Computed values

## LaPtGa (P63/mmc)
HSE06 results
computed band-gap energy: 0.00 eV

## LiAgGeO3 (P212121)
optPBE-vdW results
computed band-gap energy: 0.98 eV